* ordered In0.25Al0.75P (P-43m), O_P, an ordered alloy: DD-RSH-CAM distance from the O atom to its nearest neighbour, Al (charge +1) 1.84 Å, displacement of the O atom from the lattice site (charge +1) 0.57 Å, distance from the O atom to its nearest neighbour, Al (charge -1) 1.74 Å, displacement of the O atom from the lattice site (charge -1) 1.02 Å